| compound | symmetry | system | method | minimum Ir–O interatomic distance in charge state +3 [Å] | off-center distance of the Ir dopant, charge state +3 [Å] | minimum Ir–O interatomic distance in charge state +2 [Å] | off-center distance of the Ir dopant, charge state +2 [Å] | minimum Ir–O interatomic distance in charge state +1 [Å] | off-center distance of the Ir dopant, charge state +1 [Å] |
|---|---|---|---|---|---|---|---|---|---|
| YAG (Y3Al5O12) | Ia-3d | Ir on Al's site, on the 16a site with 6 O neighbours at a mean 1.92 Å | DD-RSH-CAM | 1.89 | 0.00 | 1.93 | 0.00 | 1.97 | 0.00 |